First-principles data

r2SCAN0 gives In_Ga (site 2 of 3) in Cu4Ga3AlO8 [P2/m, monoclinic] (1/6 substitution) a theoretical widest gap near the Fermi level of 3.755 eV and a theoretical gap between filled and empty levels of 3.755 eV.